Computed values

Crystal	Symmetry	Functional	Incompressibility [GPa]
Rh3Co4Ag	Cm	PET-OMat-S (machine-learned potential)	180
Mo2RhPt	Cmmm	r²SCAN	294
TaNi7	P-6m2	r²SCAN	233
GaAl3SbAs3	P3m1	PET-OMat-S (machine-learned potential)	58